* LiBiO3 (R-3c), at 7.5 GPa: revTPSS mean electron effective mass 0.51 m_e
* Ga₅AlN₆ (Cm), -1.2% equibiaxial strain in (001): PBE mean electron effective mass 0.19 m_e
* ordered W₀.₅Mo₀.₅S₁.₂₅Se₀.₇₅ (Pm), ε_[100] = +2.4%, uniaxial: GLLB-SC (remark: doubtful) mean electron effective mass 0.63 m_e
* Sc3InN4 (P-43m): rev-vdW-DF2 mean electron effective mass 0.32 m_e
* ordered Hf₀.₇₅Zr₀.₂₅O₂ (Pmm2), -1.5% equibiaxial strain in (010): PBEsol (remark: doubtful) mean electron effective mass 0.92 m_e
* La₄HfZr₂O₁₂ (R-3), ε_[11-20] = -1%, uniaxial: PBE mean electron effective mass 1.32 m_e
* NaNbO₃ (R3m), uniaxial [0001] strain of +1.6%, laterally clamped: PBEsol mean electron effective mass 0.76 m_e
* ordered Cd₀.₈Hg₀.₂Te (Imm2): PBE (remark: doubtful: the gap is so narrow that the bands may be inverted) mean electron effective mass 0.03 m_e